Computed values

According to transition-state theory on rev-vdW-DF2//r2SCAN+rVV10, the reaction SiMe3(NMe2) → C5H14NSi* + H* (by C-H scission; SiMe3(NMe2) = (dimethylamino)trimethylsilane) on bare ruthenium(10-10) (0.92 nm² supercell, gas pressure 10 Pa) (remark: this method missed its lab check on sticking probabilities; its electronic state is in doubt; r2SCAN+rVV10's magnetism here may be an artefact) has an activation energy of the reaction from the adsorbed state, from the local Arrhenius slope at 250 °C of 0.26 eV, a log k (base 10, k in s⁻¹) for the surface reaction from the adsorbed state at 250 °C of 10.2, a decadic logarithm of the reverse reaction rate constant, k in s⁻¹, at 250 °C of 4.6 and a log10 of the probability of reaction per gas-surface collision at 250 °C of 0.0.

At the transition-state theory on optB88-vdW//r2SCAN+rVV10 level, the reaction O-H* + HfCp2Cl2 → O-Hf(C5H5)2Cl* + HCl (HfCp2Cl2 = dichlorobis(cyclopentadienyl)hafnium) at a full inhibitor layer of bis(dimethylamino)dimethylsilane (bound by SiMe2(NMe2)2 + H* → SiC4H12N* + C2H7N; 1.7 per nm²), less one molecule per cell, on non-crystalline HfO₂ with 6.7 surface OH groups per square nanometer (1.19 nm² supercell, gas pressure 10 Pa) (remark: not checked against measurements; from a constrained structure, not a true saddle; one patch of a glass that a learned potential made; with estimated vibrations) shows an activation energy of the reaction from the adsorbed state, from the local Arrhenius slope at 250 °C of 1.41 eV, a log k (base 10, k in s⁻¹) for the surface reaction from the adsorbed state at 250 °C of -0.2 and a log10 of the probability of reaction per gas-surface collision at 250 °C of -4.0.

At the transition-state theory on ωB97M-V//r2SCAN+rVV10 level, the reaction O-H* + AlMe2(OiPr) → O-AlMe(OiPr)* + CH4 (AlMe2(OiPr) = isopropoxodimethylaluminium) at a full inhibitor layer of bis(dimethylamino)dimethylsilane (bound by SiMe2(NMe2)2 + H* → SiC4H12N* + C2H7N; 1.8 per nm²), less one molecule per cell, on amorphous Al2O3 with 7.2 OH per nm² (1.11 nm² cell, gas at 10 Pa) (remark: not checked against measurements; one patch of a glass that a learned potential made; the slab has a lower form; with estimated vibrations) shows an activation energy of the reaction from the adsorbed state, from the local Arrhenius slope at 250 °C of 0.69 eV, a log k (base 10, k in s⁻¹) for the surface reaction from the adsorbed state at 250 °C of 7.3, a decadic logarithm of the reverse reaction rate constant, k in s⁻¹, at 250 °C of -2.2 and a log10 of the probability of reaction per gas-surface collision at 250 °C of 0.0.

At the transition-state theory on optB88-vdW//r2SCAN+rVV10 level, the reaction [C2H4O]H* + MoCl5 → [C2H4O]MoCl4* + HCl at a full inhibitor layer of ethanol (bound by EtOH → C2H5O* + ½ H2; 4.2 per nm²) on bare platinum(111) (1.67 nm² supercell, gas pressure 10 Pa) (remark: not checked against measurements; the reference layer relaxed to a lower form; with estimated vibrations) shows an activation energy of the reaction from the adsorbed state, from the local Arrhenius slope at 400 °C of 0.97 eV, a log k (base 10, k in s⁻¹) for the surface reaction from the adsorbed state at 400 °C of 5.9 and a log10 of the probability of reaction per gas-surface collision at 400 °C of -5.9.

According to transition-state theory on rev-vdW-DF2//r2SCAN+rVV10, the reaction N-H* + RuCp2 → N-Ru(C5H5)* + CpH (RuCp2 = bis(cyclopentadienyl)ruthenium) at a full inhibitor layer of acetylacetone (enol) (bound by Hacac + NH2* → C5H7O2* + NH3; 3.4 per nm²) on NH₂/NH-terminated amorphous Si₃N₄ (4.3 NH₂/nm², 4.3 NH/nm²) (1.16 nm² supercell, gas pressure 10 Pa) (remark: not checked against measurements; from a constrained structure, not a true saddle; its edge-sharing tetrahedra may be unusually reactive; one patch of a glass that a learned potential made; the slab has a lower form; with estimated vibrations) has an activation energy of the reaction from the adsorbed state, from the local Arrhenius slope at 250 °C of 6.17 eV, a log k (base 10, k in s⁻¹) for the surface reaction from the adsorbed state at 250 °C of -47.7 and a log10 of the probability of reaction per gas-surface collision at 250 °C of -59.8.

According to transition-state theory on HSE06-D3(BJ)//r2SCAN+rVV10, the reaction Mo(CO)6 → Mo(CO)5* + CO at a full inhibitor layer of benzotriazole (bound by benzotriazole + OH* → C6H4N3* + H2O; 2.1 per nm²) on non-crystalline SiO₂ with 4.1 surface OH groups per square nanometer (1.45 nm² supercell, gas pressure 10 Pa) (remark: not checked against measurements; one patch of a glass that a learned potential made; the slab has a lower form; with estimated vibrations) has an activation energy of the reaction from the adsorbed state, from the local Arrhenius slope at 250 °C of 1.43 eV, a log k (base 10, k in s⁻¹) for the surface reaction from the adsorbed state at 250 °C of -1.7, a decadic logarithm of the reverse reaction rate constant, k in s⁻¹, at 250 °C of 7.5, an Arrhenius activation energy for desorption of the gaseous product at 250 °C of 0.15 eV, a log10 of the desorption rate constant of the gaseous product in s⁻¹ at 250 °C of 12.1 and a log10 of the probability of reaction per gas-surface collision at 250 °C of -11.7.

According to transition-state theory on r2SCAN+rVV10, the reaction [C4H10O3P]H* + Hf(NMe2)4 → [C4H10O3P]Hf(NMe2)3* + HNMe2 (Hf(NMe2)4 = tetrakis(dimethylamido)hafnium) at a full inhibitor layer of butylphosphonic acid (bound by BuPO3H2 → PC4H10O3* + H*; 3.8 per nm²) on clean (001) surface of C54-TiSi₂ (1.57 nm² supercell, gas pressure 10 Pa) (remark: not checked against measurements; from a constrained structure, not a true saddle; other bonds change too; the slab has a lower form; the top may be a constrained point on the way into the layer; with estimated vibrations) has an activation energy of the reaction from the adsorbed state, from the local Arrhenius slope at 250 °C of 0.40 eV, a log10 of the attempt frequency for reaction from the adsorbed state in s⁻¹ at 250 °C of 8.5, a log k (base 10, k in s⁻¹) for the surface reaction from the adsorbed state at 250 °C of 4.7, a decadic logarithm of the reverse reaction rate constant, k in s⁻¹, at 250 °C of 4.3 and a log10 of the probability of reaction per gas-surface collision at 250 °C of -7.3.

According to transition-state theory on optB88-vdW//r2SCAN+rVV10, the reaction [C2H3O2]* + Mo(MeCp)(CO)2(NO) → [C2H3O2]Mo(MeCp)(CO)(NO)* + CO (Mo(MeCp)(CO)2(NO) = dicarbonyl(methylcyclopentadienyl)(nitrosyl)molybdenum) at a full inhibitor layer of acetic acid (bound by AcOH → C2H3O2* + ½ H2; 7.4 per nm²) on bare W(110) (1.48 nm² cell, gas at 10 Pa) (remark: not checked against measurements; an unconfirmed saddle; with estimated vibrations) has an activation energy of the reaction from the adsorbed state, from the local Arrhenius slope at 250 °C of 1.63 eV, a log k (base 10, k in s⁻¹) for the surface reaction from the adsorbed state at 250 °C of -6.8, a decadic logarithm of the reverse reaction rate constant, k in s⁻¹, at 250 °C of 9.1 and a log10 of the probability of reaction per gas-surface collision at 250 °C of -19.5.

At the transition-state theory on optB88-vdW//r2SCAN+rVV10 level, the reaction MoO2Cl2 → MoO2Cl* + Cl* at a full inhibitor layer of butylamine (bound by BuNH2 → C4H10N* + ½ H2; 5.9 per nm²) on bare molybdenum(110) (1.54 nm² supercell, gas pressure 10 Pa) (remark: not checked against measurements; from a constrained structure, not a true saddle; the adsorbed precursor is ionized, so this holds only at about one per cell; the inhibitors move aside, over an unknown barrier; the rate leaves out the wait in a deeper state, so may be far too fast; the top may be a constrained point on the way into the layer; with estimated vibrations) shows an activation energy of the reaction from the adsorbed state, from the local Arrhenius slope at 400 °C of 2.32 eV and a log k (base 10, k in s⁻¹) for the surface reaction from the adsorbed state at 400 °C of -5.2.

At the transition-state theory on optB88-vdW//r2SCAN+rVV10 level, the reaction Ru(tmm)(CO)3 → Ru(tmm)(CO)2* + CO* (Ru(tmm)(CO)3 = tricarbonyl(trimethylenemethane)ruthenium) at a full inhibitor layer of aniline (bound by aniline → C6H6N* + ½ H2; 5.4 per nm²) on bare copper(111) (1.48 nm² supercell, gas pressure 10 Pa) (remark: not checked against measurements; a higher saddle may lie on the way; a surface atom is drawn up, over an unknown barrier; an unconfirmed saddle; with estimated vibrations) shows an activation energy of the reaction from the adsorbed state, from the local Arrhenius slope at 250 °C of 1.93 eV, a log k (base 10, k in s⁻¹) for the surface reaction from the adsorbed state at 250 °C of -5.6, a decadic logarithm of the reverse reaction rate constant, k in s⁻¹, at 250 °C of 10.8 and a log10(r_fwd / s⁻¹) per site at 250 °C, reverse reaction neglected of -15.6.

At the transition-state theory on HSE06-D3(BJ)//r2SCAN+rVV10 level, the reaction Si(nPr)(OMe)3 → Si(nPr)(OMe)2* + OMe* (Si(nPr)(OMe)3 = trimethoxy(propyl)silane) on amorphous MoO₃ with 4.1 × 10¹⁴ OH/cm² (model of Mo native oxide) (1.46 nm² supercell, gas pressure 10 Pa) (remark: r2SCAN+rVV10 missed its lab check on sticking probabilities; from a constrained structure, not a true saddle; one patch of a glass that a learned potential made; with estimated vibrations) shows an activation energy of the reaction from the adsorbed state, from the local Arrhenius slope at 250 °C of 0.97 eV, a log k (base 10, k in s⁻¹) for the surface reaction from the adsorbed state at 250 °C of 2.5, a decadic logarithm of the reverse reaction rate constant, k in s⁻¹, at 250 °C of 0.3 and a log10(r_fwd / s⁻¹) per site at 250 °C, reverse reaction neglected of -3.3.

At the transition-state theory on r2SCAN+rVV10 level, the reaction SiH3Cl → SiH3* + Cl* on bare Si(100) slab with buckled Si–Si dimers in p(2×2) periodicity (1.18 nm² supercell, gas pressure 10 Pa) (remark: this method missed its lab check on sticking probabilities; a lower path may exist; with estimated vibrations) shows an activation energy of the reaction from the adsorbed state, from the local Arrhenius slope at 250 °C of 0.15 eV, a log10 of the attempt frequency for reaction from the adsorbed state in s⁻¹ at 250 °C of 11.7, a log k (base 10, k in s⁻¹) for the surface reaction from the adsorbed state at 250 °C of 10.3, a decadic logarithm of the reverse reaction rate constant, k in s⁻¹, at 250 °C of -7.5 and a log10 of the probability of reaction per gas-surface collision at 250 °C of -1.4.